First-principles data

K3In2AlTe6 [I4/mcm, #140]; HSE06; calculated VBM–CBM gap: 1.89 eV
KBe4P3 [Cmcm]; r2SCAN; calculated VBM–CBM gap: 1.08 eV
Mg30HgZnSe31 [Pm, #6]; HSE06; calculated VBM–CBM gap: 2.39 eV
ordered In0.875Al0.125As [P2_13, #198]; HSE06; calculated VBM–CBM gap: 0.72 eV